DFT results

- Zr2N2O (space group I4/mmm), (101) surface, 11.3 Å film: HISS electron affinity 2.2 eV
- BaAg (space group Pnma), (010) surface, 7.3 Å film: r²SCAN density of states within about 0.2 eV of the Fermi level 0.693 states/eV per atom